Calculated properties

crystal; symmetry; case; functional; remark; result; experiment
In₇P₄As₃; R3m; ordered R3m structure with 29% unlike-atom pairs; r2SCAN; -; formation energy per atom -0.37 eV per atom; -
Cd₂TaN₃; C2/m; -; SevenNet-0 (machine-learned potential); -; formation energy per atom -0.17 eV per atom; -
ScMnBr₅; C2/c; -; HISS; doubtful; hole eff. mass (directional harmonic avg.) 1.278 m0; -
Ag2Zn2AlGaSe6; P1; -; r2SCAN; -; electron band mass 0.13 m0; -
NaAlSiTe₄; I-4; -; PBEsol; without LO-TO splitting; highest optical phonon frequency at Γ 368 cm⁻¹; -
LuYO₄; Cm; -; PBEsol; -; electron band mass 4.34 m0; -
Na₃GaTe₄; I-42m; -; HSE06; -; calculated VBM–CBM gap 0.00 eV; -
WMoSe₄; Cmm2; -; r2SCAN+rVV10; -; V/N 21.1 Å³ per atom; -
SrPdCu4; P-6m2; +0.75% biaxial strain in the (0001) plane; N12; doubtful: the k-mesh, or the interpolation on it, may be too coarse; N(E) within ~0.2 eV of EF 0.304 states/eV per atom; -
Hf₆AlGaN; F-43m; -; r2SCAN; -; calculated VBM–CBM gap 0.00 eV; -
Ta2WMo6; C2/m; -; HSE06; -; V/N 15.9 Å³ per atom; -
MnZn12; Im-3; -; optB88-vdW; -; "N(E) within ~0.4 eV of EF 0.418 states/eV per atom; electron spin polarization in an energy window around EF -9.29 %; maximum local spin moment 2.579 μ_B"; -
VTa8; I4/mmm; -; PBEsol; without LO-TO splitting; highest optical phonon frequency at Γ 205 cm⁻¹; -
ScBi2Se4; R-3m; -; HISS; -; calculated VBM–CBM gap 0.00 eV; -
Np; P4/nmm; +3% biaxial strain in the (001) plane, other dimensions held; AM05; -; N(E) within ~0.2 eV of EF 2.685 states/eV per atom; -
Ba2Si3O8; P21; -; r2SCAN; -; "unit-cell parameter a 12.47 Å; b 4.693 Å; cell length c 13.99 Å; calculated density 3.958 g/cc; mean nearest-neighbor separation 1.774 Å; β (conventional cell) 93.49 °"; Ba2Si3O8 (orthorhombic): density = 3.93 g/cm³
Heusler VCo₂Sn; -; -; r2SCAN; -; B0 191 GPa; -
rock-salt barium oxide; Fm-3m; [001]–[110] shear strain: +3%; PBEsol; doubtful; hole eff. mass (directional harmonic avg.) 0.980 m0; -
LuHBrI; P-3m1; -; rev-vdW-DF2; -; "modulus of rigidity (Hill average) 17.53 GPa; Hill-averaged Young's modulus 43.73 GPa; elastic constant C11 96.51 GPa; elastic constant C12 23.95 GPa; elastic constant C13 7.30 GPa"; -
Sc4BiSe3; Pmmm; -; r2SCAN; -; formation energy per atom -1.53 eV per atom; -
Zr₃SnN; Cmcm; fixed Ti₃SnN cell; HSE06; -; N(E) within ~0.2 eV of EF 0.367 states/eV per atom; -
Hg₃Zn₃Se₄Te₂; P3m1; -3% strain applied along the [0001] axis; r2SCAN; -; "E(ε) − E(0) 5.847 meV atom⁻¹; σ_uniaxial (tensile > 0) -2.147 GPa"; -
Pb₄Sn₂S₃Te₃; P3m1; -; HSEsol; -; calculated VBM–CBM gap 0.47 eV; -
Cu₂MnGa; Fm-3m; -; PBEsol; -; wavenumber of the lowest-lying optical phonon at the Brillouin zone centre (negative if imaginary) 157.2 cm⁻¹; -